DFT results

Q: What does PBE+U give for LiMnVF6 in P321?
A: The magnetization M is 0.33 μB/atom.

Task: estimate the DFT (r2SCAN) result for orthorhombic KYSn₂O₆ in Amm2.
Answer: volumetric mass density 5.782 g/cm^3

Q: What does DFT-PBE give for a sheet of V3Se4S2?
A: The DOS within ~0.2 eV of EF is 0.555 states/eV per atom, the spin polarization P close to the Fermi level is -7.63 % and the highest spin moment of any atom is 0.476 Bohr magnetons.

Task: estimate the DFT-PBEsol result for monoclinic NbMo₂CrN₄ in P2/m ([100] axis strained by +2.25%, remaining dimensions unchanged).
Answer: spin polarization P close to the Fermi level -6.38 %, strain energy 7.900 meV/atom and uniaxial tensile stress (negative in compression) 11.84 GPa

Task: estimate the DFT (LDA) result for Li2Au in I4/mcm.
Answer: volumetric mass density 7.004 g/cm^3, mean distance to the closest neighbouring atom 2.630 Å, unit-cell parameter a 6.113 Å, lattice parameter c 5.351 Å and ⟨dNN⟩ (Li site, 15-fold coordination) 3.060 Å

Q: What does DFT-PBE give for Sn2CGe in R3m (-1% biaxial strain in the (10-10) plane)?
A: The volume per atom is 22.6 Å^3/atom.

Q: What does DFT (r2SCAN) give for monoclinic YScIn₂N₄ in Cm (shear strain of +1.5% between the [001] and [010] directions) (remark: doubtful)?
A: The directional harmonic mean hole mass ⟨1/mh*⟩⁻¹ is 0.574 m_e.

Q: What does DFT-PBEsol give for trigonal YSc₂N₃ in P3̄m1 (biaxially strained by +1% in the (0001) plane)?
A: The unit-cell parameter a is 3.289 Å, the lattice parameter c is 15.87 Å, the volumetric mass density is 4.933 g/cm^3, the mean distance to the closest neighbouring atom is 2.299 Å, the shortest Y–neighbor distance in the first coordination shell is 2.376 Å and the longest Y bond length in the first coordination shell is 2.376 Å.